DFT results

## In2AlP3 (indium aluminum phosphide) (space group P3m1), -1.6% axial strain in the [0001] direction
GFN1-xTB (tight binding) results
E_strain: 1.693 meV atom⁻¹
tension-positive uniaxial stress: -1.354 GPa

## InBi (space group Pmmn), -1% biaxial strain in the (001) plane
r²SCAN+D4 results
remark: doubtful: it includes the strain energy of another functional's geometry
E_strain: 3.592 meV atom⁻¹

## Sc2In2GaN5 (space group Cm), +4.5% shear strain between [100] and [010]
MACE-MPA-0 (machine-learned potential) results
E_strain: 4.824 meV atom⁻¹
shear stress: 2.591 GPa

## SnSi4C5 (space group R3m), +6.75% shear strain between [1-100] and [0001]
PET-OMAD-S (machine-learned potential) results
E_strain: 19.02 meV atom⁻¹
shear stress: 8.078 GPa

## CuPt-ordered In2PAs (space group R3m), +0.5% uniaxial strain along [0001]
SCAN results
E_strain: 0.145 meV atom⁻¹
tension-positive uniaxial stress: 0.527 GPa

## GeSi3O8 (space group Pmmm), +0.75% [001]/[100] shear strain
SevenNet-l3i5 (machine-learned potential) results
E_strain: 0.249 meV atom⁻¹
shear stress: 1.271 GPa

## RbPb2PBr2 (space group P-6m2), -1% (0001) biaxial strain
r2SCAN results
E_strain: 1.141 meV atom⁻¹
half-trace of the in-plane stress tensor (compression negative): -0.530 GPa

## HfZrTiSiO8 (space group P2), +1% (100) biaxial strain
r2SCAN results
E_strain: 1.671 meV atom⁻¹
half-trace of the in-plane stress tensor (compression negative): 2.395 GPa

## Cd2SSe (space group P-4m2), +3% (110) biaxial strain
MACE-MPA-0 (machine-learned potential) results
E_strain: 5.035 meV atom⁻¹
half-trace of the in-plane stress tensor (compression negative): 0.922 GPa

## GeSi3C3Sn (space group P3m1), +1% axial strain in the [1-100] direction
MACE-MPA-0 (machine-learned potential) results
remark: doubtful: it relaxed to a cell whose proportions differ from the given one's by over 8%
E_strain: 0.553 meV atom⁻¹
tension-positive uniaxial stress: 1.246 GPa

## rock salt ScN, +1% (001) biaxial strain
PBEsol results
E_strain: 3.205 meV atom⁻¹
half-trace of the in-plane stress tensor (compression negative): 4.481 GPa

## ZrSnAs2I2 (space group P2/m), +1% (100) biaxial strain
PBE+D3(BJ) results
remark: doubtful
E_strain: 0.692 meV atom⁻¹